Computed values

CuPt-type In0.5Ga0.5As, biaxially strained by +1% in the (0001) plane; PBEsol; perpendicular strain ε⊥ along the (0001) normal -0.543 %